Computed values

Task: estimate the PBEsol result for a (11-20)-oriented film of Bi1 Ni1 Sn1 (~8 Å thick, indexed on the ordered crystal's axes) (remark: doubtful).
Answer: DOS within ~0.2 eV of E_F 0.463 states/eV per atom

Q: What does TM give for Hf3PdNiSi3 (Amm2)?
A: The DOS within ~0.4 eV of E_F is 0.427 states/eV per atom.

Q: What does r2SCAN give for a tellurium-for-selenium substitution in a sheet of Mg1 P1 Se3 (1/24 substitution)?
A: The calculated largest energy gap near the Fermi level is 2.361 eV and the calculated HOMO-LUMO gap is 2.361 eV.

Q: What does PBEsol give for a neutral platinum-on-calcium antisite defect in Ca1 Ga2 Pt2 (P4/nmm) (30-atom supercell, referenced to the pure elements)?
A: The energy of formation is 2.90 eV.

As measured, bulk Ni2 Si1 (Pnma) has a band gap of 0 eV (metallic, no gap).
Task: estimate the HSE03 result for a (10-10)-oriented surface of Ni2 Si1 (P-62m) (d_slab = 5.5 Å).
Answer: calculated band gap 0.00 eV

Q: What does PBEsol give for a (11-20)-oriented surface of Cu2 Se2 Sr1 (P-3m1) (d_slab = 4.1 Å)?
A: The E_vac − E_CBM is 2.60 eV.

Task: estimate the PBEsol result for K2OsRuO6 (R-3m).
Answer: total magnetic moment per atom 0.05 μ_B/atom

Q: What does PBEsol give for a lanthanum-for-ytterbium substitution (site 1 of 3) in Au3 Yb7 (P6_3mc) (1/28 substitution) (remark: doubtful: two programs disagree under PBEsol)?
A: The ΔE_sub is 0.37 eV.

Task: estimate the HSE12s result for a (100)-oriented film of Ge1 Pt2 Sr1 Zn1 (thickness t ≈ 9 Å (ordered-cell indices), Ni substitution at the outermost Pt sites).
Answer: WF 3.39 eV

Task: estimate the PET-MAD-S 1.6 (machine-learned potential) result for Ga4 La3 Pd2 Pt2 (Immm).
Answer: shear modulus (VRH average) 15.65 GPa, Young's modulus (Voigt–Reuss–Hill average) 44.19 GPa, ω_max(Γ) of the simulation cell 203.1 cm-1, formation energy referenced to the Immm phases of La3Pd4Ga4 and La3Pt4Ga4 -27.52 meV atom⁻¹, ν (Hill average) 0.411 and speed of sound (longitudinal, polycrystalline) 3.376 km/s

Task: estimate the MS-B86bl result for Ge4 Mo9 Si2 W1 (P1).
Answer: DOS within ~0.4 eV of E_F 0.626 states/eV per atom

Task: estimate the SOGGA result for Al1 N3 Sc4 (P6_3/mmc) (remark: doubtful: it includes the strain energy of another functional's geometry).
Answer: formation energy per atom -1.66 eV per atom